LiHo(CN2)2 (C2/m) | r2SCAN+rVV10 | shear elastic modulus: 21 GPa
Mo2Al3 (P-3m1) | DFT-r2SCAN | shear elastic modulus: 49 GPa | elastic modulus: 131 GPa
Cu2Be (P-62m), NM calculation | DFT-r2SCAN | shear elastic modulus: 69 GPa | elastic modulus: 182 GPa
LiV2B6 (P6/mmm) | DFT-r2SCAN | shear elastic modulus: 146 GPa | elastic modulus: 345 GPa
B2O3 (boric oxide) (Cmcm) | r2SCAN+rVV10 | shear elastic modulus: 47 GPa | elastic modulus: 112 GPa; vs experimental value: B2O3 (amorphous): Young's modulus 17.4 GPa (293 K); B2O3 (amorphous, glass): shear modulus 6.55 GPa (298 K)
CuCo2O4H (R-3m) | r2SCAN+rVV10 | shear elastic modulus: 75 GPa | elastic modulus: 201 GPa
VW2MoB6 (Amm2) | DFT-r2SCAN | shear elastic modulus: 202 GPa | elastic modulus: 503 GPa
Sc3CoC4 (Immm) | DFT-PBE | shear elastic modulus: 122.4 GPa | elastic modulus: 299 GPa
LaGeI (P-3m1) | r2SCAN+rVV10 | shear elastic modulus: 11 GPa | elastic modulus: 29 GPa
RbScO2 (R-3m) | r2SCAN+rVV10 | shear elastic modulus: 68 GPa | elastic modulus: 169 GPa
Ta5Sb4 (I4/m) | DFT-PBE | shear elastic modulus: 59 GPa | elastic modulus: 149 GPa
Re2P (Pnma) | DFT-r2SCAN | shear elastic modulus: 197 GPa | elastic modulus: 489 GPa
Y4Cu5Ge3 (P-6m2) | DFT-r2SCAN | shear elastic modulus: 46 GPa | elastic modulus: 119 GPa
NaYF4 (sodium yttrium fluoride) (P3) | DFT-r2SCAN | shear elastic modulus: 44.6 GPa | elastic modulus: 114 GPa
Ni3ZnN (Pm-3m) | DFT-r2SCAN | shear elastic modulus: 77 GPa | elastic modulus: 206 GPa
BaAuPb (P63/mmc) | DFT-r2SCAN | shear elastic modulus: 17 GPa | elastic modulus: 44 GPa